Simulation summary

diamond cubic Si in Fd-3m, Se on Si's site, charge +1, spin 1/2, about Td symmetry / PBEsol on HSE06 geometries / total spin population on the Se atoms 0.04 electrons / total spin population on the Si atoms 0.96 electrons